When tetragonal SnCdCa2S4 (space group P4/mmm, tetragonal) is calculated with GGA-PBE, the energy of formation is -1.3 eV/atom.